Computed values

solid Co(C15H27Si)(C6H10) (C15H27Si has SMILES Cc1c(C)c([Si](C)(C)C(C)(C)C)[c-](C)c1C, C6H10 has SMILES C=C(C)C(=C)C), P-1 molecular solid, 2 f.u. in each primitive cell, hypothetical packing borrowed from the analogous rhodium compound
functional: PBE0-D4//rev-vdW-DF2
remark: the same calculation in rev-vdW-DF2 missed its lab check on differences between like compounds
static sublimation energy without vibrational contributions: 103.8 kJ mol⁻¹
Δ_subH at 298 K (approximated by static Δ_subE − 2RT): 98.9 kJ mol⁻¹
D4 vdW part of the vibrationless sublimation energy: 121.6 kJ mol⁻¹

PtAl2 (space group Fm-3m), Cl migration by the interstitial mechanism
functional: PBEsol on rescaled r²SCAN geometries
remark: not checked against measurements; a lower, broken-up form of the interstitial isn't counted; an unconverged hop may be higher; the barrier differs much at the rougher settings that chose the path
classical energy barrier to three-dimensional migration (no ZPE): 0.39 eV
migration energy E_m for three-dimensional diffusion including r2SCAN ZPE: 0.39 eV

H-containing amorphous SiOCN (11 at.% H, simulated as Si40O40N18C10H14), reaction Si-C + HF → Si-F + H-C of one molecule with one Si-C bond, at one 1.98 Å bond picked for a low transition state, with the attacked Si bonded to 2 O, 1 N and 1 C, and the leaving C to 2 H and 2 Si at angles of 97°, 109° and 140° to the bond
functional: PBE0-D3(BJ) on r²SCAN+rVV10 geometries
remark: the glass is a bond-switching model
calculated Γ-point band gap of the cell before the molecule is introduced: 6.46 eV
calculated Γ-point band gap of the supercell in the pre-reaction complex: 6.51 eV
calculated transition-state band gap at Γ: 6.46 eV
calculated E_g (supercell, Γ, product state): 6.57 eV

the reaction AlH(CH3)Cl* → Al(CH3)Cl* + H* on Al/Co-terminated CoAl(110)
functional: RPBE//rev-vdW-DF2
activation energy from the adsorbed reactant: 0.03 eV
transition-state energy relative to the gas-phase reactant: -1.93 eV

amorphous SiO2 (4.1 OH/nm²), etch step (*O)3SiF + HF(g) + H2O(g) → (*O)2SiF2 + *OH + H2O(g) (HF breaking the Si-O back bond, with H2O as the proton's relay), bonded neighbors of one Si in the initial state: F (1.58 Å), O (1.60 Å), O (1.61 Å), O (1.63 Å), lateral cell area 1.45 nm²
functional: r²SCAN+rVV10
remark: not checked against measurements; one patch of a glass that a learned potential made; one site of one small amorphous model; the reference surface relaxed to a lower form; the surface is metastable, as it has a lower form
co-adsorption energy of both molecules before reaction (negative if bound): -1.28 eV
overall reaction energy, separated reactants to separated products: -1.38 eV
reaction energy from the separated reactants to the adsorbed products, before desorption: -2.08 eV
desorption energy of the volatile product: 0.70 eV

loss of one Cl atom from adsorbed SiClI2 to the surface, forming SiI2* and Cl*, on Si-terminated WSi2(112) in the tetragonal phase
functional: harmonic transition-state theory on optB88-vdW//rev-vdW-DF2
remark: the same calculation in rev-vdW-DF2 missed its lab check on barriers; a pose with a barely broken bond is lower; no saddle was found on the path
log10 of the reverse rate constant in s⁻¹ at 300 °C, per site at unit coverages: 6.7

aluminum (space group Fm-3m, No. 225), under [100] uniaxial tensile stress
functional: DFT (r2SCAN)
remark: past the first instability in r2SCAN
minimum Al–Al distance at maximum stress among atoms that are neighbors in the unstrained crystal: 2.7 Å
largest separation of initially neighboring aluminum atoms at the highest stress reached: 3.22 Å

gas-phase reaction Si(CH3)3(NHSi(CH3)3) + SiH3NHSiH3 → Si(CH3)3(N(SiH3)2) + Si(CH3)3(NH2), second reactant: a molecular model of an imide bridge; surface modeled: silicon nitride
functional: r²SCAN-D4//ωB97X-D3(BJ)
remark: not checked against measurements
enthalpy of reaction at 298 K: -4.1 kJ mol⁻¹

the gas-phase reaction GaBr3(PH3) → GaBr3 + PH3
functional: ωB97M(2)//PBE0-D3(BJ)
remark: this method missed its lab check
BDE at 298 K: 61.9 kJ mol⁻¹

Mg at the (11-21)[1-100] symmetric tilt grain boundary in hcp Ru, one solute atom per 0.84 nm²
functional: RPBE
remark: the same calculation in r2SCAN missed its lab check
min E_seg vs. substitutional solute in bulk Ru (E_seg < 0: segregation favored): -0.56 eV

amorphous InGaZnO4 (a-InGaZnO4), Zn atom (bonded to 5 O at 1.98 to 2.35 Å), melt-quench model no. 1, without defects
functional: HSE06 on r²SCAN geometries
remark: such values missed their lab check; a learned potential made the glass
C_Q (e²qQ/h) of ⁶⁷Zn: 16.7 MHz

Si(100)-(2×1):H (one H on each dimer atom) with 1.7 H per nm² replaced by Cl, reaction H(surface) + HCl(g) → Cl(surface) + H2(g), 1.18 nm² supercell
functional: rev-vdW-DF2//r²SCAN+rVV10
remark: r2SCAN+rVV10 missed its lab check on metals
average reaction energy from zero to this coverage: -0.85 eV
avg. reaction energy, initial coverage 0.8 nm⁻², final coverage as stated: -0.85 eV

scandium ruthenium phosphide ScRuP (space group P-62m, No. 189), r2SCAN-optimized geometry
functional: r²SCAN + SOC + Boltzmann transport with a constant mean free path
remark: the same calculation in r2SCAN missed its lab check; so anisotropic that a polycrystal's value can lie far from the mean
Hall carrier concentration n_H at 295 K (from the magnitude of the mean R_H): 0.395 ×10²² cm⁻³

aqueous conversion of [Cu(C2H3O2)2]⁻ (linear, singlet, ligand bound by 2 carboxyl O) to [Cu(C2H3O2)2(H2O)]⁻ (T-shaped, singlet, ligand bound by 2 carboxyl O), balanced by liquid water; ligand, in any protonation state: acetate
functional: r²SCAN-D4/SMD//B3LYP-D4 with no outer waters
remark: not checked against measurements
standard ΔG at 25 °C: 20.5 kJ mol⁻¹

reaction HiPr-amd* → iPr-amd* + H* on Si-terminated NiSi2(111), HiPr-amd: N,N'-diisopropylacetamidine, iPr-amd: N,N'-diisopropylacetamidinate
functional: RPBE//rev-vdW-DF2
remark: not checked against measurements
ΔE_r (each adsorbed species calculated separately): 0.00 eV

gas-phase reaction Al(Me-amd)(CH3)2 → Al(CH3NC(CH3)NCH2)(CH3)2 + H, Me-amd: N,N'-dimethylacetamidinate
functional: a collision-limit estimate on r²SCAN-D4//PBE0-D3(BJ) with Lindemann falloff
remark: not checked against measurements
log10(k_max / s⁻¹) at 300 °C in 100 Pa N2, with k_max an upper bound on the rate constant: -14.6

germanium, hydrogen interstitial, at the measured lattice, charge +1, D3d symmetry
functional: DFT (r2SCAN)
average distance between the defect H and its 2 neighbouring Ge atoms in a supercell of 64 lattice sites sampled at a single k-point: 1.647 Å
total spin moment m_spin: 0 μ_B

electron-impact cracking of AlH2Br gas to AlH2⁺ + Br + 2e⁻
functional: PBE0-D3(BJ)//ωB97X-D3(BJ)
remark: not checked against measurements
minimum energy thermochemically required for the reaction at 0 K: 11.55 eV

non-crystalline HfO2, reaction Hf-O + HBr → Hf-Br + H-O of one molecule with one Hf-O bond, one scissile bond of 2.08 Å chosen for a low-energy product, 6 O around the attacked Hf, 3 Hf around the leaving O at 111° and 139° to the scissile bond
functional: r²SCAN on r²SCAN+rVV10 geometries
remark: the same calculation in r2SCAN+rVV10 missed its lab check on reaction energies; a learned potential made the glass; other bonds change too; the search is unsure in glasses with a metal; the molecule falls apart with no barrier
energy of the product minus that of the free molecule plus the empty glass: 0.22 eV

zirconium disilicide (space group Cmcm, No. 63), (130) slab, outer planes as cut: Si/Si/ZrSi/Si at depths of 0.0/1.5/1.7/2.7 Å, axes: 3.7 × 14.8 × 3.7 Å
functional: r²SCAN+rVV10//rev-vdW-DF2
remark: not checked against measurements; the surface reconstructs far from this termination
work function φ: 4.4 eV
observed: ZrSi2 (Cmcm): work function = 3.95 eV

Co(CO)2(a) → Co(CO)(a) + CO(a), CoSi(100), Co/Si termination
functional: harmonic transition-state theory on r²SCAN+rVV10//rev-vdW-DF2
remark: the same calculation in rev-vdW-DF2 missed its lab check on barriers; the energy of spin polarization is rev-vdW-DF2's; no saddle was found on the path; the slab's lower magnetic state isn't used
log10 of the rate constant of the forward reaction in s⁻¹ at 200 °C: 9.5
log10 of the rate constant of the forward reaction in s⁻¹ at 300 °C: 10.2
log10 of the rate constant of the forward reaction in s⁻¹ at 400 °C: 10.8
log10 of the reverse rate constant in s⁻¹ at 300 °C, per site at unit coverages: 10.4

F-terminated amorphous Al2O3 (7.2 F nm⁻²), surface Al atom (bonded to F and 3 O; 1.6 Å below the adsorbate-free surface's top heavy atom) beside intact adsorbed HF, at a coverage of 0.90/nm²
functional: PBEsol ΔSCF on r²SCAN+rVV10 geometries
remark: its lab check passed, but had no case like this; one small patch, and a learned potential made the glass; the surface is metastable, as it has a lower form; at best metastable, as a reacted form is lower; a bond of the surface opens
E_B(Al 2p3/2) − E_B(substrate Al 2p3/2): -0.12 eV

the aqueous oxidation of the Si-Si bond of SiH2(OH)-SiH2CH3 (a cluster model of carbon-doped silicon) by peracetic acid, 3 further explicit waters, etchant at 1 mol/L, multistep oxidation
functional: ωB97M-V/SMD//B3LYP-D4
remark: this method missed its lab check; in ωB97M-V/SMD it lies below a neighboring minimum, so is no barrier from that side
G(TS1) − ΣG(isolated reactants) at 25 °C (Si–O bond formation and 2 H transfers): 71.1 kJ mol⁻¹
relative Gibbs energy of TS2 (2 H transfers, 25 °C, separated reactants = 0): 71.0 kJ mol⁻¹

the reaction CN* → C* + N* on Mo(321)
functional: harmonic transition-state theory on optB88-vdW//rev-vdW-DF2
remark: the same calculation in rev-vdW-DF2 missed its lab check on barriers
log10 of the rate constant of the forward reaction in s⁻¹ at 200 °C: 1.4
log10 of the rate constant of the forward reaction in s⁻¹ at 300 °C: 3.4
log10 of the rate constant of the forward reaction in s⁻¹ at 400 °C: 4.8
log10 of the reverse rate constant in s⁻¹ at 300 °C, per site at unit coverages: 1.4